Computed values

* the gas-phase ion-pair formation e⁻ + Hhfac → CF3C(O)CHC(CF2)OH⁺ + F⁻ + e⁻, parent molecule: hexafluoroacetylacetone (enol): r2SCAN-D4//ωB97X-D3(BJ) (remark: not checked against measurements) thermodynamic threshold energy at 0 K 9.95 eV
* gas-phase ion-pair formation e⁻ + AsH2(SiMe3) → AsH2⁻ + SiMe3⁺ + e⁻: B2GP-PLYP-D3(BJ)//ωB97X-D3(BJ) (remark: not checked against measurements) thermodynamic threshold energy at 0 K 7.98 eV
* gas-phase dissociative ionization e⁻ + MoMeCl2 → MoMeCl⁺ + Cl + 2 e⁻: CCSD(T)//ωB97X-D3(BJ) (remark: not checked against measurements) thermodynamic threshold energy at 0 K 12.15 eV
* gas-phase dissociative electron attachment e⁻ + InMe(OiPr) → In(OiPr) + CH3⁻: r2SCAN-D4//ωB97X-D3(BJ) (remark: not checked against measurements) thermodynamic threshold energy at 0 K 0.78 eV
* dissociation of an isolated MnI2 molecule into MnI and I⁻ upon capture of a free electron: ωB97M-V//ωB97X-D3(BJ) (remark: not checked against measurements) thermodynamic threshold energy at 0 K 0.34 eV
* gas-phase dissociative ionization e⁻ + GeHEt2 → GeEt2⁺ + H + 2 e⁻: ωB97M-V//ωB97X-D3(BJ) (remark: not checked against measurements) thermodynamic threshold energy at 0 K 9.83 eV
* gas-phase ion-pair formation e⁻ + Ni(CO)3(CNMe) → Ni(CO)3⁺ + CNMe⁻ (as loosely held pieces) + e⁻, CNMe: methyl isocyanide: PBE0-D3(BJ)//ωB97X-D3(BJ) (remark: not checked against measurements; the double hybrid and the other functionals disagree) thermodynamic threshold energy at 0 K 9.43 eV
* gas-phase dissociative ionization e⁻ + AlH2(OMe) → AlH2 + OCH3⁺ (rearranged) + 2 e⁻: r2SCAN-D4//ωB97X-D3(BJ) (remark: not checked against measurements) thermodynamic threshold energy at 0 K 12.08 eV
* Sn(NH2)2⁺ + H + 2e⁻ channel in electron ionization of gaseous SnH(NH2)2: CCSD(T)//ωB97X-D3(BJ) (remark: not checked against measurements) thermodynamic threshold energy at 0 K 9.54 eV
* WO⁺ + OH + 2e⁻ channel in electron ionization of gas-phase WO(OH): ωB97M-V//ωB97X-D3(BJ) (remark: not checked against measurements) thermodynamic threshold energy at 0 K 12.84 eV
* gas-phase electron-impact dissociative ionization LuCl2 + e⁻ → Cl⁺ + LuCl + 2e⁻: r2SCAN-D4//ωB97X-D3(BJ) (remark: not checked against measurements) thermodynamic threshold energy at 0 K 17.89 eV
* gas-phase dissociative electron attachment e⁻ + TaMeCl2 → TaCl2⁻ + CH3: PBE0-D3(BJ)//ωB97X-D3(BJ) (remark: not checked against measurements; a ground state's spin is unsure) thermodynamic threshold energy at 0 K 1.66 eV
* dissociation of an isolated MoFCl4 molecule into MoFCl3 and Cl⁻ upon capture of a free electron: PBE0-D3(BJ)//ωB97X-D3(BJ) (remark: not checked against measurements) thermodynamic threshold energy at 0 K -1.43 eV
* the gas-phase dissociative ionization e⁻ + BH(NEtMe) → BH + NEtMe⁺ (rearranged) + 2 e⁻: ωB97M-V//ωB97X-D3(BJ) (remark: not checked against measurements) thermodynamic threshold energy at 0 K 9.72 eV
* gas-phase dissociative electron attachment e⁻ + HfCl2(OMe) → HfCl(OMe) + Cl⁻: PBE0-D3(BJ)//ωB97X-D3(BJ) (remark: not checked against measurements; the spin-orbit correction may lower a closed shell slightly too much) thermodynamic threshold energy at 0 K 1.76 eV
* the gas-phase dissociative ionization e⁻ + SnF4(AsH3) → SnF3(AsH3) + F⁺ + 2 e⁻: B2GP-PLYP-D3(BJ)//ωB97X-D3(BJ) (remark: not checked against measurements) thermodynamic threshold energy at 0 K 21.99 eV
* dissociative electron capture by NbO(NH2)3 in the gas phase giving NbO(NH2)2 + NH2⁻: ωB97M-V//ωB97X-D3(BJ) (remark: not checked against measurements; a structure keeps a stray imaginary mode) thermodynamic threshold energy at 0 K 3.33 eV
* the gas-phase dissociative ionization e⁻ + Ti(NH2)(NMe2) → Ti(NH2)⁺ + NMe2 + 2 e⁻: r2SCAN-D4//ωB97X-D3(BJ) (remark: not checked against measurements; a structure keeps a stray imaginary mode) thermodynamic threshold energy at 0 K 9.89 eV
* gas-phase dissociative electron attachment e⁻ + Si(vinyl)Cl3 → SiCl3⁻ + C2H3: PBE0-D3(BJ)//ωB97X-D3(BJ) (remark: not checked against measurements) thermodynamic threshold energy at 0 K 1.34 eV
* dissociative electron attachment to gas-phase LaFCl2 yielding LaCl2⁻ + F: CCSD(T)//ωB97X-D3(BJ) (remark: not checked against measurements) thermodynamic threshold energy at 0 K 5.35 eV
* the gas-phase dissociative electron attachment e⁻ + IrI3 → IrI2 + I⁻: CCSD(T)//ωB97X-D3(BJ) (remark: not checked against measurements; a ground state's spin is unsure) thermodynamic threshold energy at 0 K -1.52 eV
* formation of the CO⁺/MoH(CO)2⁻ ion pair in electron collisions with free MoH(CO)3 molecules: CCSD(T)//ωB97X-D3(BJ) (remark: not checked against measurements; a ground state's spin is unsure) thermodynamic threshold energy at 0 K 13.69 eV
* gas-phase electron-impact dissociative ionization TeO2Br2 + e⁻ → O⁺ + TeOBr2 + 2e⁻: ωB97M-V//ωB97X-D3(BJ) (remark: not checked against measurements) thermodynamic threshold energy at 0 K 15.75 eV
* PtCl(g) + e⁻ → Pt(g) + Cl⁻(g): r2SCAN-D4//ωB97X-D3(BJ) (remark: not checked against measurements; a ground state's spin is unsure) thermodynamic threshold energy at 0 K -0.17 eV
* the gas-phase dissociative electron attachment e⁻ + HfOF2 → HfF2⁻ + O: CCSD(T)//ωB97X-D3(BJ) (remark: not checked against measurements) thermodynamic threshold energy at 0 K 5.97 eV
* the gas-phase dissociative ionization e⁻ + SiHMeCl2 → SiHCl2⁺ + CH3 + 2 e⁻: r2SCAN-D4//ωB97X-D3(BJ) (remark: not checked against measurements) thermodynamic threshold energy at 0 K 11.56 eV
* gas-phase dissociative ionization e⁻ + Ru(MeCp) → Ru⁺ + MeCp + 2 e⁻: ωB97M-V//ωB97X-D3(BJ) (remark: not checked against measurements; unsure, as CCSD(T) disagrees; an atom's spin-orbit lowering may be too small) thermodynamic threshold energy at 0 K 10.14 eV
* dissociative electron capture by HfCl3(OCH2CF3) in the gas phase giving HfCl3 + OCH2CF3⁻: PBE0-D3(BJ)//ωB97X-D3(BJ) (remark: not checked against measurements) thermodynamic threshold energy at 0 K 2.86 eV
* InF⁺ + Cl + 2e⁻ channel in electron ionization of gaseous InFCl: CCSD(T)//ωB97X-D3(BJ) (remark: not checked against measurements) thermodynamic threshold energy at 0 K 11.71 eV
* formation of the H2O⁺/ZrCl4⁻ ion pair in electron collisions with free ZrCl4(OH2) molecules: PBE0-D3(BJ)//ωB97X-D3(BJ) (remark: not checked against measurements) thermodynamic threshold energy at 0 K 11.40 eV
* the gas-phase dissociative electron attachment e⁻ + WOCl4(NCMe) → WOCl3(NCMe) + Cl⁻, NCMe: acetonitrile: B2GP-PLYP-D3(BJ)//ωB97X-D3(BJ) (remark: not checked against measurements) thermodynamic threshold energy at 0 K -0.84 eV
* gas-phase electron-impact dissociative ionization CF3CH2OCF2CHF2 + e⁻ → CHF2⁺ + CF3CH2OCF2 + 2e⁻, parent molecule: 1,1,2,2-tetrafluoroethyl 2,2,2-trifluoroethyl ether: ωB97M-V//ωB97X-D3(BJ) thermodynamic threshold energy at 0 K 12.67 eV